Simulation summary

PBEsol predicts that the band of the O-H stretch of OH bonded to Zn (one mode per cell) at the reacting site before the step Zn-O-H* + HfCl4 → Zn-O-HfCl3* + HCl (earlier: ZnMe2 binds at O-H and loses Me as CH4, then H2O replaces the grafted group's Me with OH, releasing CH4) on α-cristobalite SiO2(101) surface with 4.9 single silanol groups per nm² (1.6 nm² supercell) (remark: not checked against measurements) has an IR intensity per cell with the field normal to the surface of 4.5 km/mol.
r2SCAN+rVV10 gives the band of the skeletal bend at N bonded to two C and two Ru (mixed with the motion of the slab's own bonds; the 3rd highest in wavenumber of 3 such; one mode per cell) at the reacting site after the step Ti(NMe2)4 → Ti(NMe2)3* + NMe2* on Ru(0001), with a quarter layer of O in hcp hollows (2×2) (1.0 nm² supercell) (remark: not checked against measurements; the product may have lower forms) an IR intensity per cell with the field normal to the surface of 0.2 km/mol.
r2SCAN+rVV10 predicts that the band of the rock of NH2 bonded to Si (the 3rd highest in wavenumber of 3 such; one mode per cell) at the reacting site after the step N-HfCl(NH2)2* + NH3 → N-Hf(NH2)3* + HCl (earlier: HfCl4 binds at N-H and loses Cl as HCl, then NH3 replaces the grafted group's Cl with NH2, releasing HCl (twice)) on β-Si3N4(0001) functionalized with NH2 at 6.0/nm² and NH at 6.0/nm² (1.5 nm² supercell) (remark: not checked against measurements; the product may have lower forms; less sure, as it couples to atoms that were held) has an IR intensity per cell with the field normal to the surface of 3.6 km/mol.
PBEsol gives the band of the antisymmetric Si-H stretch of SiH2 bonded to two Ge (one mode per cell) at the reacting site before the step SiH2* → SiH* + H* (bridging neighbouring atoms of two dimers in one row (Ge and Ge)) on otherwise clean Si(001)-2×1 (2.4 nm² cell) (remark: not checked against measurements) an IR intensity per cell with the field normal to the surface of 28 km/mol.
r2SCAN+rVV10 gives the band of the umbrella of CH3 bonded to In (one mode per cell) at the reacting site after the step InMe3 → InMe2* + Me* on clean Mo(110) surface (1.1 nm² supercell) (remark: not checked against measurements; the product may have lower forms) an IR intensity per cell with the field normal to the surface of 0.0 km/mol.
r2SCAN+rVV10 predicts that the band of the symmetric C-H stretch of CH3 bonded to Si (2 modes per cell) at the reacting site after the step SiMe3* → SiMe2* + Me* (earlier: SiMe3(NMe2) dissociates at its bond to NMe2) on clean Al(111) surface (1.1 nm² supercell) (remark: not checked against measurements; the product may have lower forms) has an IR intensity per cell with the field normal to the surface of 21 km/mol.
rev-vdW-DF2 gives the band of the rock of CH2 bonded to C and N (mixed with the rock of CH3 bonded to C; the higher in wavenumber of 2 such; one mode per cell) at the reacting site before the step O-SiH2(NEt2)* + H2O → O-SiH2(OH)* + HNEt2 (earlier: SiH2(NEt2)2 binds at O-H and loses NEt2 as HNEt2) on amorphous InGaZnO4 with 6.9 OH per nm² (1.2 nm² cell) (remark: not checked against measurements; one small patch, and a learned potential made the glass) an IR intensity per cell with the field normal to the surface of 1.9 km/mol.
r2SCAN+rVV10 gives the band of the S-H stretch of SH bonded to Ge (one mode per cell) at the reacting site before the step S-H* + HfCl4 → S-HfCl3* + HCl on fully passivated Ge(100)-2×1 with one SH on each dimer atom along one side of the row and one H on each along the other (1.3 nm² supercell) (remark: not checked against measurements) an IR intensity per cell with the field normal to the surface of 0.0 km/mol.